compound & system & theory & remark & result \\
\hline
(001)-oriented polar orthorhombic Hf$_{0.5}$Zr$_{0.5}$O$_{2}$ (space group Pca2_1) between short-circuited (110)-oriented tungsten electrodes & 8 cation planes thick, ordered alloy, bcc W strained to fit the film, abrupt single-domain model, polarization counted from cubic fluorite, with 1/2 O removed and 1/2 F added for each outermost cation at its top interface & PBEsol on r2SCAN+rVV10 geometries & not checked against measurements & difference in average electron barrier height of the two interfaces (polarization up minus down) 0.06 eV; energy difference between polarization states (up minus down) -0.14 J/m2 \\
(001)-oriented polar orthorhombic Hf$_{0.5}$Zr$_{0.5}$O$_{2}$ (space group Pca2_1) between short-circuited (110)-oriented molybdenum electrodes & 8 cation planes thick, ordered alloy, bcc Mo strained to fit the film, abrupt single-domain model, polarization counted from cubic fluorite, with 1/6 O removed for each outermost cation at its top interface & LDA on r2SCAN+rVV10 geometries & not checked against measurements & difference in average electron barrier height of the two interfaces (polarization up minus down) 0.02 eV; energy difference between polarization states (up minus down) -0.05 J/m2 \\
tetragonal (P4mm) PbTiO$_{3}$(001) sandwiched between short-circuited Pt(001) electrodes & 16 cation planes thick, ending in TiO2 below and PbO above, fcc Pt strained to fit the film, abrupt single-domain model & RPBE on r2SCAN+rVV10 geometries & not checked against measurements; a band edge is near the Fermi level in r2SCAN+rVV10, so carriers may spill into the film & difference in average electron barrier height of the two interfaces (polarization up minus down) 0.31 eV \\
short-circuited capacitor of tetragonal P4mm PbTiO$_{3}$(001) with Rh-terminated RhAl(001) electrodes & 16 cation planes thick, ending in TiO2 below and PbO above, CsCl-type RhAl strained to fit the film, abrupt single-domain model & r2SCAN+rVV10 & not checked against measurements; the electrode is strained by up to 7.8%; carriers spilled into the film in r2SCAN+rVV10, so barriers and fields reflect a pinned band edge, not the interface & difference in average electron barrier height of the two interfaces (polarization up minus down) 0.61 eV; bias V$_{TE}$ on the top electrode for degenerate ±P states (linear approximation) 0.47 V \\
a shorted capacitor of tetragonal (P4mm) PbTiO3 (001) between Ir-ended IrAl(001) electrodes & 16 cation planes thick, ending in TiO2 below and PbO above, CsCl-type IrAl strained to fit the film, abrupt single-domain model & LDA on r2SCAN+rVV10 geometries & not checked against measurements; the electrode is strained by up to 8.3%; carriers spilled into the film in r2SCAN+rVV10, so barriers and fields reflect a pinned band edge, not the interface & difference in average electron barrier height of the two interfaces (polarization up minus down) 0.41 eV \\
short-circuited capacitor of tetragonal P4mm BaTiO$_{3}$(001) with Ru-terminated RuAl(001) electrodes & 16 cation planes thick, ending in TiO2 below and BaO above, CsCl-type RuAl strained to fit the film, abrupt single-domain model & PBEsol on r2SCAN+rVV10 geometries & not checked against measurements; the electrode is strained by up to 5.9%; carriers spilled into the film in r2SCAN+rVV10, so barriers and fields reflect a pinned band edge, not the interface & difference in average electron barrier height of the two interfaces (polarization up minus down) 0.25 eV \\
a shorted capacitor of polar (Pca21) Hf0.5Zr0.5O2 (111) between Ru(0001) electrodes & 6 cation planes thick, ordered alloy, hcp Ru strained to fit the film, abrupt single-domain model, polarization counted from cubic fluorite, with La in place of all the outermost cations and 1/2 O removed for each outermost cation at its top interface & LDA on r2SCAN+rVV10 geometries & not checked against measurements & difference in average electron barrier height of the two interfaces (polarization up minus down) -0.22 eV; energy difference between polarization states (up minus down) -0.18 J/m2 \\
zero-bias junction of FE Hf$_{0.5}$Zr$_{0.5}$O$_{2}$(001) (Pca2_1) with Ti-terminated TiN(111) on both sides & 8 cation planes thick, ordered alloy, rock-salt TiN strained to fit the film, abrupt single-domain model, polarization counted from cubic fluorite, with 1/6 O added for each outermost cation at its top interface & LDA on r2SCAN+rVV10 geometries & not checked against measurements; sensitive to spin & difference in average electron barrier height of the two interfaces (polarization up minus down) 0.17 eV \\